Computed values

According to r²SCAN+rVV10, C16H12I2MnN8 [C2/c, no. 15] has a H 1s electron count per atom (filled states) of 0.6, a centroid of the occupied H 1s PDOS (E_VBM = 0) of -6.87 eV, an I 5p electron count per atom (filled states) of 5.7 and a centroid of the occupied I 5p PDOS (E_VBM = 0) of -1.36 eV. At the r2SCAN level, BaNiSn2 [Cmmm] shows a DOS at EF of 0.58 per eV per atom. At the r2SCAN level, HfMoCu [P4/nmm, no. 129] shows a color coordinate L* of 80, an a* value of -2, a b* value of 0.00 and a chroma in the CIE L*a*b* colour space of 2. At the r2SCAN level, La2Pd5Ge [I4mm] shows a C11 of 104 GPa, a C12 of 101 GPa, a C13 of 46.4 GPa, a C33 of 112 GPa, a C44 of 15.7 GPa and a C66 of 28.1 GPa.